- W at the coincidence interface of Ir(111) with TiN(001), one solute atom per 1.02 nm², matched at 16:11 surface cells, rotated by 4.3°, TiN strained by 3.6% and 0.3%: DFT-r2SCAN (remark: not checked against measurements; an idealized interface, with no sites tried inside the TiN) segregation energy at the preferred site with respect to the substitutional position in bulk Ir (negative = exothermic) -0.14 eV
- Mo solute at the Σ3 (112)[1-10] STGB in fcc Ir, replacing the least crowded iridium atom, one solute atom for every 0.72 nm²: DFT-r2SCAN (remark: this method missed its lab check) dopant or impurity segregation energy, bulk Ir substitutional site as zero (negative if trapped) 0.32 eV